Task: estimate the PET-MAD-S 1.6+D3(BJ) (machine-learned potential) result for Ge₂SSe₂Te (P2₁) (remark: doubtful: the cell and its end members may not have kept one structure).
Answer: enthalpy of mixing ΔH_mix from the P21/c end members GeSSe and GeTeSe 8.684 meV/atom